orthorhombic Co2GaHf2 (Immm) by r2SCAN meta-GGA -> net spin moment 0.3 μ_B/atom
tetragonal AuBrCsI2 (I4/mmm) by r2SCAN+rVV10 -> net spin moment 0.0 μ_B/atom
Mo2(PO4)(P2O7) (C2) by r2SCAN+U -> net spin moment 0.0 μ_B/atom
trigonal Rh3Sn2 (P-3m1) by r2SCAN meta-GGA -> net spin moment 0.0 μ_B/atom
monoclinic ordered CuInSe1.5S0.5 (C2) by r2SCAN+rVV10 -> net spin moment 0.0 μ_B/atom
kesterite Ag2SnTe4Zn by r2SCAN meta-GGA -> net spin moment 0.0 μ_B/atom
rhombohedral BrTb (R-3m) by r2SCAN+D4 (remark: 4f moments left out) -> net spin moment 0.0 μ_B/atom
Sb2Se2S (Pnma) by r2SCAN+D4 -> net spin moment 0.0 μ_B/atom
monoclinic InPt (C2/m) by r2SCAN meta-GGA -> net spin moment 0.0 μ_B/atom
KLuGe2O6 (C2/c) by r2SCAN meta-GGA -> net spin moment 0.0 μ_B/atom
monoclinic CdCs3Te3 (C2/m) by r2SCAN+rVV10 -> net spin moment 0.0 μ_B/atom
MgZnSn2As2P2 (C2) by r2SCAN meta-GGA -> net spin moment 0.0 μ_B/atom
trigonal Cl2NTb2 (P-3m1) by vdW-DF3-opt2 (remark: 4f moments left out) -> net spin moment 0.0 μ_B/atom
hexagonal MoN2 (P-6m2) by r2SCANh -> net spin moment 0.0 μ_B/atom
rhombohedral Ge64Pt (R-3m) by r2SCAN meta-GGA -> net spin moment 0.0 μ_B/atom
tetragonal BiF5 (I4/m) by r2SCAN+rVV10 -> net spin moment 0.0 μ_B/atom